First-principles data

[r²SCAN+rVV10] Sr₃AlSb₃ (Pnma, no. 62): principal component of the electric field gradient at the aluminum site = -0.55 ×10²¹ V/m², EFG asymmetry parameter η at the Al site = 0.69, magnitude of the Al quadrupole coupling constant = 1.96 MHz, max. NQR freq. (Al) = 0.546 MHz
[DFT (r2SCAN)] Cr₂Ni₆Ir (Fmmm, no. 69): principal component of the electric field gradient at the chromium site = 0.70 ×10²¹ V/m², EFG asymmetry parameter η at the Cr site = 0.39, magnitude of the Cr quadrupole coupling constant = 2.54 MHz, max. NQR freq. (Cr) = 1.30 MHz
[r²SCAN+rVV10] NaLiScCl5 (C2/c): principal component of the electric field gradient at the sodium site = -1.16 ×10²¹ V/m², EFG asymmetry parameter η at the Na site = 0.69, magnitude of the Na quadrupole coupling constant = 2.93 MHz, max. NQR freq. (Na) = 1.58 MHz, principal component of the electric field gradient at the lithium site = 0.034 ×10²¹ V/m², EFG asymmetry parameter η at the Li site = 0.11
[r²SCAN+rVV10] ZnInSbF₆ (P3, no. 143): principal component of the electric field gradient at the zinc site = 3.76 ×10²¹ V/m², EFG asymmetry parameter η at the Zn site = 0.00, magnitude of the Zn quadrupole coupling constant = 11.1 MHz, max. NQR freq. (Zn) = 3.33 MHz, principal component of the electric field gradient at the indium site = -6.71 ×10²¹ V/m², EFG asymmetry parameter η at the In site = 0.00
[DFT (r2SCAN)] La₂FePtN (P4/mmm, no. 123): principal component of the electric field gradient at the lanthanum site = -20.3 ×10²¹ V/m², EFG asymmetry parameter η at the La site = 0.22, magnitude of the La quadrupole coupling constant = 101 MHz, max. NQR freq. (La) = 21.6 MHz, principal component of the electric field gradient at the iron site = -9.26 ×10²¹ V/m², EFG asymmetry parameter η at the Fe site = 0.00
[DFT (r2SCAN)] MgRh4Zn2Si (P4/mmm): principal component of the electric field gradient at the silicon site = 0.23 ×10²¹ V/m², EFG asymmetry parameter η at the Si site = 0.00
[DFT (r2SCAN)] SrNi₂Ga₅ (Immm, no. 71): principal component of the electric field gradient at the strontium site = 4.57 ×10²¹ V/m², EFG asymmetry parameter η at the Sr site = 0.02, magnitude of the Sr quadrupole coupling constant = 33.7 MHz, max. NQR freq. (Sr) = 5.62 MHz, principal component of the electric field gradient at the nickel site = -0.53 ×10²¹ V/m², EFG asymmetry parameter η at the Ni site = 0.24
[DFT (r2SCAN)] YCoSn (P-62m, no. 189): principal component of the electric field gradient at the yttrium site = 0.96 ×10²¹ V/m², EFG asymmetry parameter η at the Y site = 0.21, principal component of the electric field gradient at the tin site = 8.04 ×10²¹ V/m², EFG asymmetry parameter η at the Sn site = 0.36
[DFT (r2SCAN)] LaAu₄Ga (Cmcm, no. 63): principal component of the electric field gradient at the lanthanum site = -6.51 ×10²¹ V/m², EFG asymmetry parameter η at the La site = 0.24, magnitude of the La quadrupole coupling constant = 32.4 MHz, max. NQR freq. (La) = 6.91 MHz, principal component of the electric field gradient at the gallium site = -3.49 ×10²¹ V/m², EFG asymmetry parameter η at the Ga site = 0.48
[DFT (r2SCAN)] Sc4SnGe2 (I-42d): principal component of the electric field gradient at the scandium site = -0.91 ×10²¹ V/m², EFG asymmetry parameter η at the Sc site = 0.60, magnitude of the Sc quadrupole coupling constant = 4.82 MHz, max. NQR freq. (Sc) = 0.994 MHz, principal component of the electric field gradient at the tin site = 5.88 ×10²¹ V/m², EFG asymmetry parameter η at the Sn site = 0.00
[r²SCAN+U] SrCdMn₂F₈ (Cmmm, no. 65): principal component of the electric field gradient at the manganese site = 4.36 ×10²¹ V/m², EFG asymmetry parameter η at the Mn site = 0.37, magnitude of the Mn quadrupole coupling constant = 34.8 MHz, max. NQR freq. (Mn) = 10.2 MHz
[r²SCAN+rVV10] Nb2NiTe2Se4 (C2/m): principal component of the electric field gradient at the nickel site = -7.78 ×10²¹ V/m², EFG asymmetry parameter η at the Ni site = 0.17, magnitude of the Ni quadrupole coupling constant = 30.5 MHz, max. NQR freq. (Ni) = 15.3 MHz, principal component of the electric field gradient at the niobium site = 2.83 ×10²¹ V/m², EFG asymmetry parameter η at the Nb site = 0.89